Computed values

r²SCAN predicts that interstitial Ti next to a vacancy of Ni in Ni2Al3 [P-3m1] (in a hole beside the vacant site) (remark: not checked against measurements) has a formation energy relative to that of Ti on Ni's site of -0.98 eV, a formation energy relative to the most stable Ti site in the extreme Ni-rich limit, where a native defect has zero formation energy of 1.53 eV, a formation energy relative to the most stable Ti site in the extreme Al-rich limit, where a native defect has zero formation energy of 0.54 eV and a relative formation energy of Ti (most stable site = 0) at chemical potentials midway between the two limits of 1.03 eV.